First-principles data

Q: What does GGA-PBEsol give for GaAl4PSb4 in R3m, rhombohedral?
A: The formation energy is -0.2 eV/atom.

Q: What does PBE+D3(BJ) give for In5P2As3 in R3m (remark: doubtful: it includes the strain energy of another functional's geometry)?
A: The formation energy is -0.2 eV/atom.

Task: estimate the GGA-PBE result for Mg2Zn3CdO6 in Cm, monoclinic (remark: doubtful: it includes the strain energy of another functional's geometry).
Answer: formation energy -1.7 eV/atom

Task: estimate the GGA-PBE result for CoSe (cobalt(II) selenide) in P63/mmc, hexagonal (remark: doubtful: it includes the strain energy of another functional's geometry).
Answer: formation energy -0.1 eV/atom
In experiments on it, the formation enthalpy is -14.6 kcal/mol (298 K).

Q: What does MACE-MPA-0 (machine-learned potential) give for Mg3Cd3SeS5 in P31m, trigonal?
A: The formation energy is -1.0 eV/atom.

Task: estimate the rVV10 result for GeSc2Se2Te2 in Imm2, orthorhombic (remark: doubtful: it includes the strain energy of another functional's geometry).
Answer: formation energy -0.9 eV/atom

Task: estimate the MACE-MPA-0 (machine-learned potential) result for NiCuAl in P3m1, trigonal.
Answer: formation energy -0.2 eV/atom

Task: estimate the vdW-DF-C09 result for LaTaO4 in Cmc21 (remark: doubtful: it includes the strain energy of another functional's geometry).
Answer: formation energy -3.5 eV/atom